| compound | space group | case | functional | remark | result |
|---|---|---|---|---|---|
| elementary step *N₂O → *NO + *N on Ru(0001) in the presence of 1.9 adsorbed MeCp per nm² | - | 1.59 nm² of surface per periodic cell | rev-vdW-DF2 | - | stretched N–N distance of the dissociating bond in the transition state 1.68 Å; magnitude of the imaginary vibrational wavenumber at the saddle point, slab kept rigid 328 cm-1; net adsorbate charge at the transition state from Bader analysis -1.30 e; zero-point energy correction to the forward activation energy -0.02 eV |
| Te-doped β-Ga₂O₃ (C2/m, 4.17% of Ga sites substituted, 1.6×10²¹ cm⁻³) | - | neutral dopant in a periodic supercell, site coordinated by 6 O, undoped r2SCAN lattice parameters, Cs site symmetry, without SOC | TASK on r²SCAN geometries | not checked against measurements; another form is close in energy, and other methods may prefer it | calculated mean energy of the lowest majority-channel dopant-induced gap band relative to the valence-band maximum 1.09 eV; calculated onset of the lowest majority-spin impurity band in the gap relative to E_VBM 0.85 eV; calculated majority-spin lowest impurity band in the gap, top above the valence band maximum 1.17 eV; lowest in-gap impurity-band filling (majority spin) 100 %; Te site-projected fraction of the lowest majority-channel impurity band in the gap 23 %; weight on atoms neighboring Te of the lowest majority-spin impurity band in the band gap 63 % |
| an extra Co atom in organosilicate glass (SiCOH) with CH2 as a quarter of its bridges | - | charge +1, Fermi level at mid-gap, mean over cells' lowest sites | r²SCAN+rVV10 on r²SCAN geometries | not checked against measurements; the glass is a bond-switching model | heat of solution relative to bulk Co 2.91 eV; E_sol (ref. free Co atom) -1.98 eV |
| an extra Cr atom in hydrogenated amorphous silicon nitride (SiN:H) with 20% H | - | charge 0, mean over cells | HSE06 on r²SCAN geometries | not checked against measurements; the glass is a bond-switching model; a lower path may be missing; the guest binds to a flaw of the glass in some cells | energy barrier to migrate 10 Å from the most stable site 2.70 eV |
| amorphous In-Ga-Zn oxide (In:Ga:Zn = 1:1:4) | - | O atom (bonded to 2 Ga and 1 Zn at 1.84 to 2.03 Å), defect-free, quenched sample 6 | HSE06 on r²SCAN geometries | such values missed their lab check; a learned potential made the glass | electric quadrupole coupling constant C_Q of the O-17 nucleus 5.98 MHz |
| gaseous Hf(OMe)4(SMe2) | - | name: (dimethyl sulfide)tetramethoxohafnium | G0W0@ωB97X-D3(BJ)//ωB97X-D3(BJ) | not checked against measurements | ionization energy of occupied level 19, counted from the highest, degenerate levels grouped 23.1 eV; ionization energy of occupied level 20, counted from the highest, degenerate levels grouped 25.8 eV; ionization energy of occupied level 21, counted from the highest, degenerate levels grouped 29.5 eV |
| a-In–Ga–Zn–O with cation ratio In:Ga:Zn = 1:2:1 | - | O atom (of a hydroxyl; neighbours Ga at 1.87 Å (which has 4 O), Zn at 2.28 Å (3 O), In at 2.41 Å (6 O); H at 0.973 Å; 0.97 Å from the defect) at interstitial H (charge -1; as a hydroxyl; nearest metals Zn at 2.2 Å, Ga at 2.2 Å, In at 2.7 Å, Zn at 2.8 Å and Ga at 3.1 Å) | r²SCAN ΔSCF | a learned potential made the glass; metals trap two of the electrons, and in HSE06 such forms are almost never as stable as charge +1; without the cell's charged background, about 0.2 eV higher per unit of positive charge | O 1s chemical shift in binding energy, referenced to the average of all O sites in the defect-free film 1.24 eV |
| amorphous indium-gallium oxide (1:2 In:Ga) | - | O atom (bonded to 2 Ga; to 1 In and 2 Ga without the defect; 1.55 Å from the defect) at interstitial H (charge -1; as a hydroxyl; nearest metals Ga at 2.4 Å, Ga at 2.5 Å, Ga at 2.5 Å, In at 2.9 Å and Ga at 3.2 Å) | r2SCAN meta-GGA | such values missed their lab check; a learned potential made the glass; metals trap two of the electrons, and in HSE06 such forms are almost never as stable as charge +1 | electric quadrupole coupling constant C_Q of the O-17 nucleus 4.26 MHz; η (EFG) 0.69 |
| a-InGaZnO₄ model prepared by cooling at 3 K/ps | - | O atom (of a hydroxyl; neighbours Ga at 1.88 Å (which has 4 O), Zn at 2.09 Å (4 O), Zn at 2.39 Å (4 O); H at 0.974 Å; 0.97 Å from the defect) at interstitial H (charge +1; as a hydroxyl; nearest metals Zn at 2.6 Å, Ga at 2.6 Å, Zn at 2.7 Å, In at 2.8 Å and In at 3.2 Å) | r²SCAN with half a core hole | such values missed their lab check; a learned potential made the glass; includes a lasting rearrangement of the glass | shift in the O K-edge absorption threshold with respect to the same atom without the defect 1.97 eV; ΔE_centroid (O K-edge XAS, relative to the same atom without the defect) 1.20 eV |
| amorphous Ga-Zn oxide (Ga:Zn = 5:1) | - | Ga atom (bonded to 4 O at 1.80 to 1.89 Å) (the 3rd highest in coupling of 3 such), defect-free, quenched sample 7 | HSE06 on r²SCAN geometries | such values missed their lab check; a learned potential made the glass | C_Q (e²qQ/h) of ⁷¹Ga -17.2 MHz |
| amorphous In-Ga oxide (In:Ga = 1:5) | - | Ga atom (bonded to 4 O at 1.83 to 1.88 Å) (the higher in coupling of 2 such), defect-free, quenched sample 6 | HSE06 on r²SCAN geometries | such values missed their lab check; a learned potential made the glass | C_Q (e²qQ/h) of ⁷¹Ga 17.9 MHz |
| trigonal niobium nitride Nb₂N | P3̄1m, No. 162 | vacancy-mediated migration of calcium, occupying the Nb lattice site, associated with a missing Nb atom | r2SCAN meta-GGA | not checked against measurements | binding energy of the solute–vacancy pair (positive values mean binding) 0.32 eV |